With r2SCAN molecular dynamics, we obtain for the recoil ejection of GeH2 from the surface of H-passivated Si0.5Ge0.5(100)-2×1 (one H on every dimer atom) after an uptake of 2.4 HF/nm² (kick along the outward normal to the group GeH2 as a whole, which has 1 Ge-Si and 1 Ge-Ge bonds to the surface and whose Ge lies 2.98 Å below the highest atom, 1.22 nm² cell at 0 K, one trajectory after a recoil of 5.64 eV) a GeH2 center-of-mass kinetic energy along the surface normal at 323.8 fs of 0.08 eV.